RPBE on r2SCAN geometries run on IrAl [Pm-3m], Mg migration by the vacancy mechanism, on Ir's site, paired with a vacancy of Ir (remark: not checked against measurements; an upper bound; activation energies built on it missed their lab check) finished: activation energy for migration in three dimensions = 4.47 eV, maximum saddle-point energy of the dopant-moving jumps, with the lowest dopant–vacancy pair as zero = 1.38 eV
r2SCAN meta-GGA run on diffusion of the pair of substitutional Mg and a vacancy on Al sites in bulk Al3Sc (remark: this method missed its lab check) finished: migration energy = 1.09 eV
RPBE on r2SCAN geometries run on MoC [P-6m2], Au_i migration (remark: not checked against measurements) finished: activation energy for migration within the (001) plane = 2.33 eV, upper limit on the migration energy for diffusion in all three dimensions = 3.45 eV, dissolution energy of Au at the rate-limiting saddle point (reference: bulk gold) = 13.39 eV, true interstitial energy above the ground-state configuration on a host lattice site = 1.81 eV, migration barrier for purely interstitial diffusion, without occupying a host lattice site = 3.97 eV
RPBE on r2SCAN geometries run on TiN [Fm-3m], Ga migration by the vacancy mechanism, on N's site, paired with a vacancy of N (remark: not checked against measurements; activation energies built on it missed their lab check) finished: activation energy for migration in three dimensions = 2.61 eV, maximum saddle-point energy of the dopant-moving jumps, with the lowest dopant–vacancy pair as zero = 2.17 eV
r2SCAN meta-GGA run on ZrSi2 [Cmcm], Au_i migration, axes c < a < b (remark: not checked against measurements) finished: migration barrier E_m (∥ [100]) = 1.67 eV, activation energy for migration within the (010) plane = 1.77 eV, upper limit on the migration energy for diffusion in all three dimensions = 3.86 eV, dissolution energy of Au at the rate-limiting saddle point (reference: bulk gold) = 3.58 eV
PBEsol on r2SCAN geometries run on Ni2Si [Pnma], Cr migration by the vacancy mechanism, on Ni's site, paired with a vacancy of Ni, axes b < a < c (remark: not checked against measurements; activation energies built on it missed their lab check) finished: migration barrier E_m (∥ [010]) = 1.44 eV, upper bound on E_m for in-plane migration in (100) = 1.78 eV, upper limit on the migration energy for diffusion in all three dimensions = 1.96 eV, maximum saddle-point energy of the dopant-moving jumps, with the lowest dopant–vacancy pair as zero = 1.25 eV
optB86b-vdW on r2SCAN geometries run on TiC [Fm-3m], vacancy-assisted Li migration, on Ti's site, paired with a vacancy of Ti (remark: not checked against measurements; a lower path may be missing; activation energies built on it missed their lab check) finished: activation energy for migration in three dimensions = 5.17 eV, maximum saddle-point energy of the dopant-moving jumps, with the lowest dopant–vacancy pair as zero = 4.74 eV
RPBE run on diffusion of the interstitial B along the coincidence interface of tetragonal MoSi2(110) with Si-terminated 3C-SiC(111), matched at 4:9 surface cells, rotated by 0.1°, SiC strained by -2% and -2.3% (remark: the same calculation in r2SCAN missed its lab check; an idealized interface) finished: [-111] migration barrier = 1.65 eV, E_m in the plane, perpendicular to [-111] = 1.81 eV, lowest activation energy for migration along the boundary minus that in the bulk = -0.15 eV, migration barrier in the easiest direction minus the bulk's, plus the segregation energy = -1.55 eV
optB86b-vdW on r2SCAN geometries run on ZrB2 [P6/mmm], vacancy-assisted In migration, on Zr's site, paired with a vacancy of Zr (remark: not checked against measurements; activation energies built on it missed their lab check) finished: activation energy for migration within the (001) plane = 5.18 eV, upper limit on the migration energy for diffusion in all three dimensions = 8.50 eV, maximum saddle-point energy of the dopant-moving jumps, with the lowest dopant–vacancy pair as zero = 0.84 eV
optB86b-vdW on r2SCAN geometries run on IrO2 [P42/mnm], Ag_i migration (remark: not checked against measurements; a structure wasn't relaxed in its final electronic state) finished: migration barrier E_m (∥ [001]) = 0.05 eV, activation energy for migration in three dimensions = 2.48 eV, dissolution energy of Ag at the rate-limiting saddle point (reference: bulk silver) = 5.73 eV
PBEsol on r2SCAN geometries run on NbC [Fm-3m], Mn migration by the vacancy mechanism, on Nb's site, paired with a vacancy of Nb (remark: not checked against measurements; the ideal crystal is unstable in this method; activation energies built on it missed their lab check) finished: activation energy for migration in three dimensions = 4.52 eV, maximum saddle-point energy of the dopant-moving jumps, with the lowest dopant–vacancy pair as zero = 2.39 eV
RPBE run on interstitial B atom diffusing along the (101) twin boundary of C54-structure TiSi2, with a the shortest axis and c the longest (remark: not checked against measurements) finished: [010] migration barrier = 1.80 eV, [-101] migration barrier = 1.69 eV, lowest activation energy for migration along the boundary minus that in the bulk = 0.09 eV, migration barrier in the easiest direction minus the bulk's, plus the segregation energy = 0.27 eV
PBEsol on r2SCAN geometries run on TiSi [Pnma], Mg_i migration, axes b < c < a (remark: not checked against measurements) finished: migration barrier E_m (∥ [010]) = 1.64 eV, activation energy for migration in three dimensions = 1.70 eV, dissolution energy of Mg at the rate-limiting saddle point (reference: bulk magnesium) = 7.19 eV, true interstitial energy above the ground-state configuration on a host lattice site = 0.23 eV, migration barrier for purely interstitial diffusion, without occupying a host lattice site = 1.41 eV
GGA-PBEsol run on diffusion of the pair of substitutional Cl and a vacancy on Al sites along the (112)[1-10] symmetric tilt grain boundary in θ-CuAl2 (remark: not checked against measurements; a path might leave an antisite behind; a lower path may exist) finished: [1-10] migration barrier = 1.55 eV, [11-1] migration barrier = 1.42 eV, lowest activation energy for migration along the boundary minus that in the bulk = 0.27 eV, migration barrier in the easiest direction minus the bulk's, plus the segregation energy = -0.82 eV
RPBE on r2SCAN geometries run on AuAl2 [Fm-3m], Hf migration by the vacancy mechanism, on Al's site, paired with a vacancy of Al (remark: not checked against measurements; activation energies built on it missed their lab check) finished: activation energy for migration in three dimensions = 0.78 eV, maximum saddle-point energy of the dopant-moving jumps, with the lowest dopant–vacancy pair as zero = 0.65 eV
PBEsol on r2SCAN geometries run on MoN [Pnma], vacancy-assisted Ge migration, on Mo's site, paired with a vacancy of Mo, axes b < c < a (remark: not checked against measurements; the perfect host can distort, which makes this less sure; a structure wasn't relaxed in its final electronic state; activation energies built on it missed their lab check) finished: migration barrier E_m (∥ [010]) = 3.03 eV, upper limit on the migration energy for diffusion in all three dimensions = 3.55 eV, maximum saddle-point energy of the dopant-moving jumps, with the lowest dopant–vacancy pair as zero = 3.03 eV
PBEsol on r2SCAN geometries run on Ti2CN [I41/amd], vacancy-mediated Zn diffusion on the Ti sublattice, an ordered alloy (remark: not checked against measurements; activation energies built on it missed their lab check) finished: activation energy for migration in three dimensions = 3.96 eV, maximum saddle-point energy of the dopant-moving jumps, with the lowest dopant–vacancy pair as zero = 1.05 eV
r2SCAN meta-GGA run on Al3Ru2 [I4/mmm], vacancy-assisted Au migration, starting from Au on Al's site and a vacancy of Al, whose lowest pair has Au moved to Ru's site (remark: not checked against measurements; an upper bound; activation energies built on it missed their lab check) finished: activation energy for migration within the (001) plane = 1.29 eV, upper limit on the migration energy for diffusion in all three dimensions = 2.70 eV, maximum saddle-point energy of the dopant-moving jumps, with the lowest dopant–vacancy pair as zero = 0.25 eV
RPBE on r2SCAN geometries run on NiSi2 [Fm-3m], Zn_i migration (remark: not checked against measurements) finished: activation energy for migration in three dimensions = 1.03 eV, dissolution energy of Zn at the rate-limiting saddle point (reference: bulk zinc) = 4.23 eV
r2SCAN meta-GGA run on Mo3Al [Pm-3n], Si migration by the vacancy mechanism, starting from Si on Mo's site and a vacancy of Mo, whose lowest pair has Si moved to Al's site (remark: not checked against measurements; an upper bound; activation energies built on it missed their lab check) finished: activation energy for migration in three dimensions = 2.91 eV, maximum saddle-point energy of the dopant-moving jumps, with the lowest dopant–vacancy pair as zero = 2.20 eV
GGA-PBEsol run on interstitial H transport along the Σ5 (210)[001] symmetric tilt grain boundary of CsCl-prototype RuAl (remark: not checked against measurements) finished: [001] migration barrier = 0.32 eV, [1-20] migration barrier = 0.76 eV, lowest activation energy for migration along the boundary minus that in the bulk = 0.13 eV, migration barrier in the easiest direction minus the bulk's, plus the segregation energy = -0.33 eV
GGA-PBEsol run on cubic Y2O3 [Ia-3], Fe migration by the vacancy mechanism, path: the lowest for long-range travel, on Y's site, paired with a vacancy of Y, charge -3 (remark: not checked against measurements) finished: migration barrier = 2.25 eV
r2SCAN meta-GGA run on V2N [P-31m], Re migration by the vacancy mechanism, on V's site, paired with a vacancy of V (remark: not checked against measurements; activation energies built on it missed their lab check) finished: activation energy for migration within the (001) plane = 3.41 eV, upper limit on the migration energy for diffusion in all three dimensions = 3.45 eV, maximum saddle-point energy of the dopant-moving jumps, with the lowest dopant–vacancy pair as zero = 3.41 eV
HSE06 hybrid DFT run on bromellite (BeO), Cu_i migration, path: the lowest for long-range travel within one plane, charge 0 (remark: not checked against measurements) finished: migration barrier = 0.80 eV